Simulation summary

We ran PBE+D3(BJ) on a freestanding sheet of Cu3Bi2 (space group P-3m1) (3 layers) and found that its average distance from each atom to its closest neighbor is 2.549 angstrom, its height difference Δz between the highest and lowest atoms is 18.86 angstrom and its average spacing between adjacent layers is 7.269 angstrom. Experiment gives SiO2 (amorphous) an ionisation energy of 9.4 eV. We ran DFT (LDA) on the (100) surface of α-cristobalite SiO2 (space group P41212) (7.6 Å film) and found that its ionization potential (IP) is 8.14 eV. We ran DFT-HSE06 on a freestanding sheet of GeBi2Te4 (space group R-3m) (1 layer) and found that its electron affinity χ is 4.22 eV. Experimentally, VO2 (P21/c) has a work function of 4.81 eV. We ran DFT-r2SCAN on the (001) surface of VO2(B) (space group C2/m) (18.5 Å film) and found that its vacuum work function is 5.05 eV. We ran r2SCAN+rVV10 on the point defect Br_Te (site 7 of 8) in MoW3Te8 (space group Pm) (6.25% Br) and found that its electronic DOS in a window of about ±0.4 eV centered on the Fermi energy is 0.247 states/eV per atom. When Al2AsSb (space group Cm) is calculated with AM05, the average volume per atom is 26.4 Å³/atom. We ran DFT-PBEsol on Pt4SSe7 (space group Pm) and found that its electronic DOS in a window of about ±0.4 eV centered on the Fermi energy is 0.224 states/eV per atom. When a HfZrO4(010) slab (space group P21/m) (3.6 Å film) is calculated with DFT-PBEsol, the ionization potential (IP) is 6.14 eV. We ran PBE+D3(BJ) on a freestanding sheet of 1T-HfS2 (space group P-3m1) (1 layer) and found that its energy of cleavage is 0.39 J m⁻². When rock-salt LaP is calculated with DFT-PBEsol, the electronic DOS in a window of about ±0.4 eV centered on the Fermi energy is 0.157 states/eV per atom. We ran DFT-PBEsol on YSc2N3 (space group Immm) and found that its B0 is 195 GPa. When a CuPt-type Ga2AsSb(11-20) slab (8.5 Å film) is calculated with WC, the ionization potential (IP) is 4.67 eV. As measured, Ni (Fm-3m) has a mean surface energy of 2.28 J/m² (crystal-vapor). When a Ni(311) slab (space group Fm-3m) (5.2 Å film) is calculated with PET-OMat-S (machine-learned potential), the surface energy per unit area is 2.47 J m⁻². We ran DFT-PBEsol on the (11-20) surface of TaMoC2 (space group P-6m2) (7.4 Å film) and found that its electronic DOS in a window of about ±0.2 eV centered on the Fermi energy is 0.610 states/eV per atom. When a (110) film of RuIrSi2 (about 15 Å thick, with Pd for the outermost Ru) is calculated with DFT-PBEsol, the vacuum work function is 4.81 eV. We ran DFT-r2SCAN on a NiAs-type SnCu(10-10) slab (7.1 Å film) and found that its surface energy per unit area is 0.89 J m⁻². We ran DFT-PBEsol on the point defect P_Si (site 1 of 6) in Ge5Si3 (space group P3m1) (1 in 18) and found that its calculated HOMO-LUMO gap is 0.000 eV. We ran r2SCAN+rVV10 on the point defect Sb_Mo in TaMoTe4 (space group P-6m2) (1 in 4) (remark: doubtful) and found that its electronic DOS in a window of about ±0.4 eV centered on the Fermi energy is 0.578 states/eV per atom. We ran DFT-PBEsol on Pt substituting for Ag (site 2 of 2) in Ag3In (space group Cmmm) (under +0.5% of biaxial strain in the (110) plane, 1 in 24) and found that its electronic DOS in a window of about ±0.4 eV centered on the Fermi energy is 0.300 states/eV per atom. We ran DFT-PBE on the point defect Hf_W (q = 0) in HfWO4 (space group P4/mmm) (24-atom cell, from the pure elements) (remark: doubtful: it includes the strain energy of another functional's geometry) and found that its defect formation energy is -6.06 eV. When Mo2Co2NiSi4 (space group P3m1) is calculated with PET-OMat-S (machine-learned potential), the B0 is 176 GPa. We ran DFT-PBE on the (100) facet of cementite (Fe3C) (10.0 Å film) and found that its electronic DOS in a window of about ±0.2 eV centered on the Fermi energy is 0.856 states/eV per atom, its electron spin polarization in an energy window around EF is -33.53 % and its maximum atom-resolved spin moment is 2.559 μB. When Co2Br5Cl (space group Amm2) is calculated with rev-vdW-DF2 (remark: doubtful), the directional harmonic mean hole mass ⟨1/mh*⟩⁻¹ is 3.339 mₑ. We ran PET-OMat-S (machine-learned potential) on SiGe (space group Pmma) and found that its G_VRH is 52.19 GPa and its Hill-averaged Young's modulus is 126.2 GPa.